First-principles data

With r2SCAN with HSE06 band edges, we obtain for Y3Si5 deposited on Si (111), with Sn segregated at the interface (remark: this method failed its lab check) an electron barrier of 0.18 eV and a hole barrier of 0.94 eV. With r2SCAN+rVV10 with HSE06 band edges, we obtain for tetragonal MoO2 (001) deposited on cubic SrF2 (111) (remark: this method failed a lab check: a barrier's change between two metals on one substrate) an electron barrier of 2.85 eV and a hole barrier of 6.22 eV. Calculations on CrSi2-type TaGe2 (0001) deposited on rhombohedral KLaS2 (0001) with r2SCAN+rVV10 with HSE06 band edges (remark: this method failed a lab check: a barrier's change between two metals on one substrate) yield an electron barrier of 3.07 eV and a hole barrier of 0.37 eV. With r2SCAN+rVV10 with HSE06 band edges, we obtain for trigonal NiTe2 (0001) deposited on trigonal MgBr2 (0001) (remark: this method failed a lab check: a barrier's change between two metals on one substrate) an electron barrier of 2.08 eV and a hole barrier of 3.38 eV.